DFT results

a-Se$_{57}$Ge$_{43}$
functional: r²SCAN+rVV10
remark: a learned potential made the glass
density: 4.59 g/cm³